Computed values

Task: estimate the r2SCAN on HSE06 geometries result for a F substitutional on O neighboring a Sc substitutional on Mg in rock-salt MgO (charge 0, spin 1, about Cs symmetry, nucleus: O with 6 Mg at 2.10 to 2.13 Å, 4.56 Å from the atom with the most spin, mean of 2 alike) (remark: the ground state is unsure; in a test radical the isotropic part was over 25% off the all-electron value).
Answer: isotropic part of the ¹⁷O hyperfine tensor -11.6 MHz and electron–nuclear dipolar coupling constant T for ¹⁷O (A∥ = A_iso + 2T) -0.59 MHz

Task: estimate the DD-PBE0 on HSE06 geometries result for a Bi substitutional on Y in cubic Y2O3 [Ia-3] (charge -3, spin 1/2, on the Y site with 6 O at a mean 2.28 Å, about C1 symmetry, nucleus: O with 3 Y at 2.14 to 2.26 Å, 3.26 Å from the atom with the most spin) (remark: this charge is never the stable one).
Answer: isotropic part of the ¹⁷O hyperfine tensor -9.41 MHz, electron–nuclear dipolar coupling constant T for ¹⁷O (A∥ = A_iso + 2T) -1.94 MHz, quadrupolar coupling constant χ of oxygen-17 -1.15 MHz and net unpaired spin inside the atomic Voronoi polyhedron 0.019 electrons

Task: estimate the hybrid DFT (HSE06) result for Co on Ti's site in anatase TiO2 [I41/amd] (charge +1, spin 1, about Cs symmetry, nucleus: O with 1 Co at 1.85 Å and 2 Ti at 1.97 Å, 1.85 Å from the atom with the most spin) (remark: a lower, rearranged state exists).
Answer: isotropic part of the ¹⁷O hyperfine tensor -0.16 MHz, electron–nuclear dipolar coupling constant T for ¹⁷O (A∥ = A_iso + 2T) -3.90 MHz, quadrupolar coupling constant χ of oxygen-17 -6.13 MHz, EFG asymmetry (Vxx − Vyy)/Vzz 0.39, net unpaired spin inside the atomic Voronoi polyhedron 0.008 electrons and p-projected spin magnetization within the atom's PAW sphere 0.004 electrons

Task: estimate the DD-PBE0 on HSE06 geometries result for F on O's site next to N on O's site in HfSiO4 [I41/amd] (charge +1, spin 1/2, about Cs symmetry, nucleus: O with 1 Si at 1.63 Å and 2 Hf at 2.10 to 2.32 Å, 2.96 Å from the atom with the most spin, mean of 2 alike).
Answer: isotropic part of the ¹⁷O hyperfine tensor -4.00 MHz, electron–nuclear dipolar coupling constant T for ¹⁷O (A∥ = A_iso + 2T) -2.11 MHz, quadrupolar coupling constant χ of oxygen-17 -2.98 MHz and net unpaired spin inside the atomic Voronoi polyhedron 0.012 electrons

Q: What does hybrid DFT (HSE06) give for a vanadium substitutional on Sn in rutile SnO2 (charge 0, spin 1/2, about D2h symmetry, nucleus: O with 1 V at 1.95 Å and 2 Sn at 2.10 Å, 1.95 Å from the atom with the most spin, mean of 2 alike)?
A: The isotropic part of the ¹⁷O hyperfine tensor is 4.34 MHz, the electron–nuclear dipolar coupling constant T for ¹⁷O (A∥ = A_iso + 2T) is 0.91 MHz, the quadrupolar coupling constant χ of oxygen-17 is 5.36 MHz, the EFG asymmetry (Vxx − Vyy)/Vzz is 0.04, the net unpaired spin inside the atomic Voronoi polyhedron is -0.020 electrons and the net s-electron spin within the atom's projector augmented-wave sphere is -0.001 electrons.

Q: What does DD-PBE0 on HSE06 geometries give for a Nb substitutional on Hf neighboring an interstitial N atom in monoclinic HfO2 [P2_1/c] (charge +1, spin 1/2, about C1 symmetry, nucleus: O with 1 N at 1.33 Å, 1 Nb at 2.03 Å and 2 Hf at 2.52 to 2.75 Å, part of the defect, 1.33 Å from the atom with the most spin) (remark: this charge is never the stable one)?
A: The isotropic part of the ¹⁷O hyperfine tensor is -29.6 MHz, the electron–nuclear dipolar coupling constant T for ¹⁷O (A∥ = A_iso + 2T) is -61.5 MHz, the quadrupolar coupling constant χ of oxygen-17 is -8.27 MHz and the net unpaired spin inside the atomic Voronoi polyhedron is 0.337 electrons.

Q: What does PBEsol on HSE06 geometries give for a Mg substitutional on Al neighboring a N substitutional on O in α-Al2O3 [R-3c] (charge +1, spin 1/2, about C1 symmetry, nucleus: O with 1 N at 1.42 Å, 1 Mg at 1.95 Å and 2 Al at 1.97 to 2.15 Å, 1.42 Å from the atom with the most spin)?
A: The isotropic part of the ¹⁷O hyperfine tensor is -3.93 MHz, the electron–nuclear dipolar coupling constant T for ¹⁷O (A∥ = A_iso + 2T) is -19.5 MHz, the quadrupolar coupling constant χ of oxygen-17 is -12.6 MHz and the net unpaired spin inside the atomic Voronoi polyhedron is 0.104 electrons.

Q: What does PBEsol on HSE06 geometries give for a Co substitutional on Ge in tetragonal GeO2 (charge 0, spin 1/2, about D2h symmetry, nucleus: O with 3 Ge at 1.87 to 1.91 Å, 3.35 Å from the atom with the most spin, mean of 4 alike)?
A: The isotropic part of the ¹⁷O hyperfine tensor is -0.33 MHz, the electron–nuclear dipolar coupling constant T for ¹⁷O (A∥ = A_iso + 2T) is -1.05 MHz, the quadrupolar coupling constant χ of oxygen-17 is 7.77 MHz and the net unpaired spin inside the atomic Voronoi polyhedron is 0.004 electrons.

Task: estimate the hybrid DFT (HSE06) result for a Pd substitutional on Zr in monoclinic ZrO2 [P2_1/c] (charge -3, spin 1/2, about C1 symmetry, nucleus: O with 3 Zr at 2.12 to 2.17 Å and 1 Pd at 2.26 Å, 2.26 Å from the atom with the most spin).
Answer: isotropic part of the ¹⁷O hyperfine tensor -53.4 MHz, electron–nuclear dipolar coupling constant T for ¹⁷O (A∥ = A_iso + 2T) -11.9 MHz, net unpaired spin inside the atomic Voronoi polyhedron 0.070 electrons, net s-electron spin within the atom's projector augmented-wave sphere 0.006 electrons and p-projected spin magnetization within the atom's PAW sphere 0.056 electrons

Task: estimate the DD-PBE0 on HSE06 geometries result for a Ti substitutional on Hf neighboring an interstitial H atom in ordered Hf0.5Zr0.5O2 [Pc] (polar orthorhombic phase, Hf and Zr in alternate (001) planes, charge -3, spin 1, about C1 symmetry, nucleus: O with 2 Zr at 2.05 to 2.33 Å, 1 H at 2.15 Å, 1 Hf at 2.17 Å and 1 Ti at 2.26 Å, 2.26 Å from the atom with the most spin).
Answer: isotropic part of the ¹⁷O hyperfine tensor 1.78 MHz, electron–nuclear dipolar coupling constant T for ¹⁷O (A∥ = A_iso + 2T) -0.46 MHz, quadrupolar coupling constant χ of oxygen-17 0.66 MHz and net unpaired spin inside the atomic Voronoi polyhedron 0.027 electrons

Q: What does hybrid DFT (HSE06) give for an Al substitutional on Si neighboring a vacancy on the O sublattice in zircon-type ZrSiO4 (charge 0, spin 1/2, about Cs symmetry, nucleus: O with 1 Al at 1.71 Å and 2 Zr at 2.12 to 2.14 Å, 1.71 Å from the atom with the most spin)?
A: The isotropic part of the ¹⁷O hyperfine tensor is -30.6 MHz, the electron–nuclear dipolar coupling constant T for ¹⁷O (A∥ = A_iso + 2T) is -8.10 MHz, the net unpaired spin inside the atomic Voronoi polyhedron is 0.054 electrons, the net s-electron spin within the atom's projector augmented-wave sphere is 0.004 electrons and the p-projected spin magnetization within the atom's PAW sphere is 0.035 electrons.

Q: What does r2SCAN on HSE06 geometries give for a Co substitutional on La in hexagonal La2O3 (charge 0, spin 2, about Cs symmetry, nucleus: O with 1 Co at 1.83 Å and 3 La at 2.54 to 2.61 Å, 1.83 Å from the atom with the most spin, mean of 2 alike) (remark: in a test radical the isotropic part was over 25% off the all-electron value)?
A: The isotropic part of the ¹⁷O hyperfine tensor is -16.1 MHz and the electron–nuclear dipolar coupling constant T for ¹⁷O (A∥ = A_iso + 2T) is -1.92 MHz.